Q: What does transition-state theory on rev-vdW-DF2//r2SCAN+rVV10 give for the reaction O-H* + Ru(tmm)(CO)3 → O-Ru(CO)3(tmm·H)* (Ru(tmm)(CO)3 = tricarbonyl(trimethylenemethane)ruthenium) at a full inhibitor layer of 1,2,4-triazole (bound by triazole + OH* → C2H2N3* + H2O; 3.4 per nm²) on a-SiO₂ with an OH site density of 4.1 sites/nm² (1.45 nm² cell, gas at 10 Pa) (remark: not checked against measurements; an unconfirmed saddle; one patch of a glass that a learned potential made; the slab has a lower form; with estimated vibrations)?
A: The log10(k/s⁻¹) from the adsorbed state at 250 °C is -7.5.

Q: What does transition-state theory on optB88-vdW//r2SCAN+rVV10 give for the reaction MoO2Cl2 → MoCl* + O* + O* + Cl* (in which further bonds part too) on bare W(110) (1.13 nm² cell, gas at 10 Pa) (remark: r2SCAN+rVV10 missed its lab check on sticking probabilities; a higher saddle may lie on the way; a lower path may exist; other bonds change too; the adsorbed molecule has a nearly broken bond; with estimated vibrations)?
A: The log10(k/s⁻¹) from the adsorbed state at 250 °C is 9.9.

Q: What does transition-state theory on rev-vdW-DF2//r2SCAN+rVV10 give for the reaction MoCl5 → MoCl4* + Cl* at a full inhibitor layer of 1,2,4-triazole (bound by triazole + OH* → C2H2N3* + H2O; 2.7 per nm²) on a-Al₂O₃ with an OH site density of 7.2 sites/nm² (1.11 nm² cell, gas at 10 Pa) (remark: not checked against measurements; from a constrained structure, not a true saddle; one patch of a glass that a learned potential made; the slab has a lower form; the top may be a constrained point on the way into the layer; with estimated vibrations)?
A: The log10(k/s⁻¹) from the adsorbed state at 400 °C is 3.3.

Task: estimate the transition-state theory on ωB97M-V//r2SCAN+rVV10 result for the reaction N-H* + Mo(C6H6)2 → N-Mo(C6H6)(C6H6·H)* on amorphous Si₃N₄ surface with 4.3 NH₂ nm⁻² and 4.3 NH nm⁻² (1.16 nm² cell, gas at 10 Pa) (remark: r2SCAN+rVV10 missed its lab check on sticking probabilities; a lower path may exist; an approximate top, which may be no true saddle; its edge-sharing tetrahedra may be unusually reactive; one patch of a glass that a learned potential made; the slab has a lower form).
Answer: log10(k/s⁻¹) from the adsorbed state at 250 °C -8.8